Q: What does optB88-vdW give for cubic Bi3Y4Sb (space group Pm-3m, cubic) (shear strain of +4.5% between the [110] and [001] directions)?
A: The lowest optical phonon at the zone centre (negative if imaginary) is 50.91 cm⁻¹.

Q: What does PET-OMAD-S (machine-learned potential) give for HfZr3Si4 (space group Pmm2)?
A: The lowest optical phonon at the zone centre (negative if imaginary) is -116.5 cm⁻¹.

Experiment gives unstrained TiBaO3 (P4mm) an electronic permittivity of 5.76 (square of refractive index). Experiment gives unstrained TiBaO3 (cubic perovskite, Pm-3m) a refractive index of 2.4 (single crystal, paraelectric phase).
Task: estimate the r²SCAN result for cubic TiBaO3 (uniaxial strain ∥ [110]: +1%).
Answer: lowest optical phonon at the zone centre (negative if imaginary) -246.3 cm⁻¹, mean electronic relative permittivity 6.053 and long-wavelength refractive index (mean over directions) 2.460

Task: estimate the PET-OMAD-S (machine-learned potential) result for Ag2PbPAs (space group P4mm).
Answer: lowest optical phonon at the zone centre (negative if imaginary) 41.31 cm⁻¹